PBEsol predicts that ScAlAs2 [P-4m2] has a me* of 0.46 m₀.